{"formula": "H migration toward the Si-terminated (011) face of IrSi from below", "case": "axes b < a < c, the most weakly bound atom of an adsorbed layer of 10.2 H atoms/nm² (8 per cell), with the others left on the surface, from its most stable site up to 2.15 Å deep to that on the surface, no tunneling", "xc": "BEEF-vdW + harmonic transition-state theory on rescaled rev-vdW-DF2 geometries and vibrations", "remark": "not checked against measurements", "log10 k (k in s⁻¹) at 200 °C": 11.9, "log10 k (k in s⁻¹) at 300 °C": 12.1, "log10 k (k in s⁻¹) at 400 °C": 12.3}
{"formula": "gaseous Pt(CO)2(NCMe)⁻", "case": "doublet, in loosely held pieces, anion of: (acetonitrile)dicarbonylplatinum", "xc": "ωB97X-D3(BJ)", "zero-point vibrational energy (ZPVE) [eV]": 1.665}
{"formula": "amorphous InGaZnO₄ surface bearing 6.9 OH groups per nm²", "case": "reaction O-H* + O-Sn(NMe2)3* → (O)2Sn(NMe2)2* + HNMe2 (later ligand exchange; following O-H* + Sn(NMe2)4 → O-Sn(NMe2)3* + HNMe2; the grafted Sn is bonded to two O of the surface), surface supercell of 1.16 nm²", "xc": "rev-vdW-DF2//r²SCAN+rVV10", "remark": "not checked against measurements; one patch of a glass that a learned potential made", "overall reaction energy to separated products, best site found [eV]": 1.31}
{"formula": "the aqueous equilibrium [ZrCl(OH)(H2O)6]²⁺ ⇌ [ZrCl(OH)2(H2O)3]⁺ + 2 H2O + H⁺", "xc": "PBE0-D3(BJ)/SMD//B3LYP-D4 with no outer waters and a literature proton hydration energy", "remark": "the same calculation in ωB97M-V/SMD missed its lab check; the method's mean absolute error on like measurements is 4.1 log units", "pKa (25 °C)": -6.0}